First-principles data

MgO(111) (hydroxylated, bridging OH: 13.1 nm⁻²), surface O atom (bonded to 2 H and 3 Mg; donating an H bond to Cl, donating an H bond to O; 0.2 Å above the adsorbate-free surface's top heavy atom) beside intact adsorbed BCl3, areal coverage of 1.09 per square nanometer by r²SCAN+rVV10 (remark: a bond of the surface opens) → d$_{min}$(O–H) 0.99 angstrom, longest O–H bond 1.01 angstrom, d$_{min}$(O–Mg) 2.15 angstrom, longest O–Mg bond 2.33 angstrom, donated H-bond length (H···Cl) 1.90 angstrom, donated H-bond length (H···O) 1.84 angstrom